Calculations on Ti4NiCd (P4/mmm) with PBE yield a formation energy of -0.2 eV per atom.

Calculations on NaLu₂NbO₆ (Pnnm) with HSE06 yield a net magnetic moment of 0.0 μB per atom.